a freestanding (010)-oriented Hf0.5Zr0.5O2 thin film 6 cation layers thick, cut from the ferroelectric orthorhombic Pca2_1 phase (polar axis c, Hf and Zr in alternate planes, with 1 H2O taken up on each face per 27 Å² cell) was studied in HSE06 on r2SCAN+rVV10 geometries (remark: the same calculation in r2SCAN+rVV10 missed its lab check; the bare film is only metastable), where its total-energy change on adsorption per H2O added to the pristine slab (negative if stabilizing) equals -1.740 eV.